First-principles data

[r²SCAN] hexagonal HfZrN₂ [P6₃/mmc, hexagonal]: formation energy = -1.97 eV per atom
[r²SCAN] hexagonal RhAs [P6₃/mmc, hexagonal]: spectral width of the hyperbolic region = 0.00 eV, C* = 12, CIELAB lightness = 79, a* = 5, CIE b* = 11, plasma energy (minimum over polarisation directions) = 6.27 eV
[r²SCAN+rVV10] trigonal ScGe₂AsI₂ [P3m1, trigonal]: atomic volume = 29.5 Å^3/atom
[r²SCAN] tetragonal K₂NaBP₂ [P4/mbm, tetragonal]: clamped-ion permittivity ε_∞ computed with the r2SCAN functional = 4.55
[r²SCAN] LaScO2S [Amm2]: magnetic moment per atom = 0.00 μB per atom
[r²SCAN+rVV10] orthorhombic Ho₃Ru₂Ge₃ [Cmcm, orthorhombic] (remark: 4f moments left out): magnetic moment per atom = 0.00 μB per atom
[HSE06] CaPb3F8 [Pm-3m]: theoretical band-gap energy = 5.75 eV
[r²SCAN] tetragonal HgCdI₄ [P-4m2, tetragonal]: effective hole mass m_h* along the direction of largest mass = 1.85 m_e, separation ΔE between the top valence band and the next lower band at the hole band edge = 0.00 eV, smallest splitting between the lowest and next conduction bands near the conduction band minimum = 1.30 eV, minimum splitting between the top two valence bands near the VBM = 0.00 eV, absolute CBM offset between spin channels = 0.00 eV, absolute VBM offset between spin channels = 0.00 eV
[HSE06 with spin-orbit coupling] Li2PdI6 [C2/m]: theoretical band-gap energy = 1.36 eV
[r²SCAN+rVV10] orthorhombic Na₃PoTe₂ [Cmcm, orthorhombic]: formation energy = -0.77 eV per atom
[r²SCAN] cubic SrCuH₃ [Pm-3m, cubic]: atomic volume = 10.5 Å^3/atom
[r²SCAN, of the electrons alone, at long wavelengths] monoclinic Sr(SeCN)₂ [C2/c, monoclinic]: birefringence Δn = 0.321, refr. index = 1.893
[HSE06] GdFeO3-type NaPaO₃: theoretical band-gap energy = 5.08 eV
[r²SCAN] cubic HfTi₃Os₄ [Im-3m, cubic]: ρ_ph(300 K) along the best-conducting direction (r2SCAN) = 4.76 uOhm cm, resistivity ratio of the least conductive to the most conductive direction at the r2SCAN level = 1, phonon-limited resistivity at 77 K from the Ziman formula (r2SCAN) = 0.51 uOhm cm, phonon-limited temperature coefficient of resistivity α (r2SCAN, 300 K) = 0.39 % per K, Drude momentum relaxation time at T = 300 K calculated with r²SCAN = 62.8 fs, r2SCAN plasma frequency = 4.04 eV
[r²SCAN+rVV10] LuCuTe2 [P3m1]: magnetic moment per atom = 0.00 μB per atom
[r²SCAN+rVV10] monoclinic (HF)₃(NF₃) [P2₁, monoclinic]: formation energy = -1.23 eV per atom